DFT (LDA) gives wz-AlN with a cation-site Sc concentration of 16.7% ((0001) film at +3% biaxial strain, one quasi-random Al40Sc8N48 cell) (remark: the same calculation in r2SCAN+rVV10 missed its lab check) a thickness-mode electromechanical coupling coefficient kt² of 32.4 %.
r²SCAN+rVV10 gives wz-GaN with a cation-site Er concentration of 16.7% (stress-free, one quasi-random Ga40Er8N48 cell) (remark: not checked against measurements) a thickness-mode electromechanical coupling coefficient kt² of 5.2 %.
DFT (LDA) predicts that wurtzite GaN with Li on 4.17% of the cation sites and Zr on 8.33% of the cation sites (stress-free, one quasi-random Ga42Zr4Li2N48 cell) (remark: not checked against measurements) has a thickness-mode electromechanical coupling coefficient kt² of 3.5 %.
DFT-PBEsol gives wurtzite GaN with Li on 12.5% of the cation sites and Ta on 12.5% of the cation sites (stress-free, one quasi-random Ga36Li6Ta6N48 cell) (remark: not checked against measurements; the gap is narrow, which makes responses unsure; functionals disagree widely) a thickness-mode electromechanical coupling coefficient kt² of 0.2 %.
DFT (LDA) gives w-Al0.75Sc0.25N:(Zn,O) with Zn substituting 4.17% of cations and O substituting 4.17% of anions (stress-free, one quasi-random Al34Sc12Zn2N46O2 cell) (remark: the same calculation in r2SCAN+rVV10 missed its lab check) a thickness-mode electromechanical coupling coefficient kt² of 19.3 %.
r²SCAN+rVV10 gives wurtzite GaN with La on 8.33% of the cation sites ((0001) film at -1% biaxial strain, one quasi-random Ga44La4N48 cell) (remark: not checked against measurements) a thickness-mode electromechanical coupling coefficient kt² of 1.6 %.
r²SCAN+rVV10 predicts that zinc- and silicon-codoped wurtzite Al0.75Sc0.25N, with 8.33% and 8.33% of cation sites occupied, respectively (stress-free, one quasi-random Al28Sc12Si4Zn4N48 cell) (remark: this method missed its lab check) has a thickness-mode electromechanical coupling coefficient kt² of 13.6 %.
DFT-r2SCAN gives Sc-doped wurtzite AlN with Sc on 50% of cation sites, filling adjacent (0001) planes one after another (stress-free, Al24Sc24N48 cell) (remark: the same calculation in r2SCAN+rVV10 missed its lab check) a thickness-mode electromechanical coupling coefficient kt² of 10.4 %.
r²SCAN+rVV10 gives wurtzite AlN with Zn on 18.8% of the cation sites and compensating vacancies on 6.25% of the N sites (stress-free, one quasi-random Al39Zn9N45 cell) (remark: this method missed its lab check) a thickness-mode electromechanical coupling coefficient kt² of 7.0 %.
DFT-r2SCAN predicts that wurtzite AlN with La on 8.33% of the cation sites ((0001) film at +2% biaxial strain, one quasi-random Al44La4N48 cell) (remark: the same calculation in r2SCAN+rVV10 missed its lab check) has a thickness-mode electromechanical coupling coefficient kt² of 10.2 %.
DFT (LDA) predicts that wz-AlN with a cation-site B concentration of 16.7% ((0001) film at -1% biaxial strain, one quasi-random Al40B8N48 cell) (remark: the same calculation in r2SCAN+rVV10 missed its lab check; functionals disagree widely) has a thickness-mode electromechanical coupling coefficient kt² of 3.4 %.
DFT-PBEsol predicts that wurtzite AlN with In on 8.33% of the cation sites and Lu on 8.33% of the cation sites (stress-free, one quasi-random Al40In4Lu4N48 cell) (remark: the same calculation in r2SCAN+rVV10 missed its lab check) has a thickness-mode electromechanical coupling coefficient kt² of 8.1 %.
r²SCAN+rVV10 gives magnesium- and silicon-codoped wurtzite AlN, with 8.33% and 8.33% of cation sites occupied, respectively ((0001) film at -2% biaxial strain, one quasi-random Al40Mg4Si4N48 cell) (remark: this method missed its lab check) a thickness-mode electromechanical coupling coefficient kt² of 3.7 %.
r²SCAN+rVV10 gives magnesium- and silicon-codoped wurtzite AlN, with 16.7% and 16.7% of cation sites occupied, respectively ((0001) film at 0% biaxial strain, one quasi-random Al32Mg8Si8N48 cell) (remark: this method missed its lab check) a thickness-mode electromechanical coupling coefficient kt² of 6.8 %.
DFT-r2SCAN gives wurtzite GaN with Mg on 8.33% of the cation sites and Si on 8.33% of the cation sites (stress-free, one quasi-random Ga40Mg4Si4N48 cell) (remark: not checked against measurements) a thickness-mode electromechanical coupling coefficient kt² of 1.5 %.
DFT-HSE06 predicts that w-AlN:(Ti,C) with Ti substituting 2.08% of cations and C substituting 2.08% of anions (stress-free, one quasi-random Al47TiCN47 cell) (remark: the same calculation in r2SCAN+rVV10 missed its lab check) has a thickness-mode electromechanical coupling coefficient kt² of 7.1 %.
DFT-PBEsol predicts that wurtzite AlN with Sc on 41.7% of the cation sites ((0001) film at 0% biaxial strain, one quasi-random Al28Sc20N48 cell) (remark: the same calculation in r2SCAN+rVV10 missed its lab check; functionals disagree widely) has a thickness-mode electromechanical coupling coefficient kt² of 34.2 %.
DFT-HSE06 gives calcium- and hafnium-codoped wurtzite Al0.67Sc0.33N, with 8.33% and 8.33% of cation sites occupied, respectively (stress-free, one quasi-random Al24Sc16Hf4Ca4N48 cell) (remark: the same calculation in r2SCAN+rVV10 missed its lab check; functionals disagree widely) a thickness-mode electromechanical coupling coefficient kt² of 33.1 %.
r²SCAN+rVV10 predicts that wz-AlN with a cation-site In concentration of 33.3% ((0001) film at +1% biaxial strain, one quasi-random Al32In16N48 cell) (remark: this method missed its lab check) has a thickness-mode electromechanical coupling coefficient kt² of 7.0 %.
DFT (LDA) gives wurtzite Zn0.67Mg0.33O with uncompensated vacancies on 6.25% of the O sites (stress-free, one quasi-random Zn32Mg16O45 cell) (remark: not checked against measurements) a thickness-mode electromechanical coupling coefficient kt² of 11.3 %.
DFT-PBEsol predicts that wurtzite Al0.75Sc0.25N with Hf on 8.33% of the cation sites and C on 8.33% of the anion sites (stress-free, one quasi-random Al32Sc12Hf4C4N44 cell) (remark: the same calculation in r2SCAN+rVV10 missed its lab check) has a thickness-mode electromechanical coupling coefficient kt² of 20.5 %.
DFT-r2SCAN gives wz-Al0.75Sc0.25N with a cation-site B concentration of 8.33% ((0001) film at +3% biaxial strain, one quasi-random Al32Sc12B4N48 cell) (remark: the same calculation in r2SCAN+rVV10 missed its lab check) a thickness-mode electromechanical coupling coefficient kt² of 29.2 %.
DFT (LDA) predicts that w-AlN with 6.25% Zr and 2.08% compensating vacancies on the cation sublattice ((0001) film at -3% biaxial strain, one quasi-random Al44Zr3N48 cell) (remark: the same calculation in r2SCAN+rVV10 missed its lab check) has a thickness-mode electromechanical coupling coefficient kt² of 12.0 %.
DFT-r2SCAN gives wz-GaN with a cation-site La concentration of 33.3% ((0001) film at -3% biaxial strain, one quasi-random Ga32La16N48 cell) (remark: not checked against measurements; functionals disagree widely) a thickness-mode electromechanical coupling coefficient kt² of 0.4 %.